Calculated properties

Compound & Space group & Functional & Result \\
\hline
strontium cobalt manganese oxide Sr$_3$CoMn$_2$O$_9$ & C2/m & r2SCAN+U & interband ε2 (0.5 eV) 7.0; interband ε2 (0.75 eV) 1.4; interband ε2 (1 eV) 0.60; interband ε2 (1.25 eV) 0.67; interband ε2 (1.5 eV) 1.2; interband ε2 (2 eV) 8.4 \\
calcium tungsten boride CaWB$_4$ & P6/mmm & r2SCAN & interband ε2 (0.5 eV) 40; interband ε2 (0.75 eV) 37; interband ε2 (1 eV) 31; interband ε2 (1.25 eV) 25; interband ε2 (1.5 eV) 20; interband ε2 (2 eV) 13 \\
calcium scandium rhodium antimonide Ca$_2$ScRh$_4$Sb$_3$ & P$\bar{4}$m2 & r2SCAN & interband ε2 (3 eV) 12; interband ε2 (5 eV) 6.7 \\
CrCoAl$_5$ intermetallic & P4/mmm & r2SCAN & interband ε2 (3 eV) 17; interband ε2 (5 eV) 12 \\
AgAu$_5$Zn$_6$ intermetallic & Immm & r2SCAN & interband ε2 (0.5 eV) 68; interband ε2 (0.75 eV) 26; interband ε2 (1 eV) 11; interband ε2 (1.25 eV) 6.1; interband ε2 (1.5 eV) 4.5; interband ε2 (2 eV) 10 \\
Mg$_4$PdCu$_2$ intermetallic & R$\bar{3}$m & r2SCAN & interband ε2 (0.5 eV) 57; interband ε2 (0.75 eV) 46; interband ε2 (1 eV) 45; interband ε2 (1.25 eV) 28; interband ε2 (1.5 eV) 23; interband ε2 (2 eV) 10 \\
CaCu$_2$Zn$_{10}$ intermetallic & Fmmm & r2SCAN & interband ε2 (3 eV) 12; interband ε2 (5 eV) 4.6 \\
Ti$_5$NbPt$_2$ intermetallic & P$\bar{4}$m2 & r2SCAN & interband ε2 (0.5 eV) 60; interband ε2 (0.75 eV) 58; interband ε2 (1 eV) 51; interband ε2 (1.25 eV) 54; interband ε2 (1.5 eV) 48; interband ε2 (2 eV) 28 \\
Ti$_2$Ni$_2$Ga intermetallic & P4$_2$/mnm & r2SCAN & interband ε2 (0.5 eV) 54; interband ε2 (0.75 eV) 45; interband ε2 (1 eV) 41; interband ε2 (1.25 eV) 36; interband ε2 (1.5 eV) 31; interband ε2 (2 eV) 30 \\
La5Pd & Cmmm & r2SCAN & interband ε2 (3 eV) 8.3; interband ε2 (5 eV) 4.7 \\
Sc$_2$PtGa$_8$ intermetallic & P4/mmm & r2SCAN & interband ε2 (3 eV) 16; interband ε2 (5 eV) 8.0 \\
Sr$_2$Ni$_2$Ag intermetallic & Immm & r2SCAN & interband ε2 (3 eV) 9.5; interband ε2 (5 eV) 2.4 \\
ThCr2Si2-type KNi$_2$Se$_2$ & - & r2SCAN & interband ε2 (3 eV) 0.43; interband ε2 (5 eV) 4.8 \\
BaHfZn$_4$ intermetallic & P6/mmm & r2SCAN & interband ε2 (0.5 eV) 44; interband ε2 (0.75 eV) 25; interband ε2 (1 eV) 18; interband ε2 (1.25 eV) 18; interband ε2 (1.5 eV) 17; interband ε2 (2 eV) 18 \\
CaAu$_8$Sn$_3$ intermetallic & R3m & r2SCAN & interband ε2 (0.5 eV) 124; interband ε2 (0.75 eV) 68; interband ε2 (1 eV) 60; interband ε2 (1.25 eV) 35; interband ε2 (1.5 eV) 28; interband ε2 (2 eV) 23 \\
Ba$_2$PtIn$_6$ intermetallic & P$\bar{3}$m1 & r2SCAN & interband ε2 (0.5 eV) 95; interband ε2 (0.75 eV) 56; interband ε2 (1 eV) 49; interband ε2 (1.25 eV) 29; interband ε2 (1.5 eV) 27; interband ε2 (2 eV) 19 \\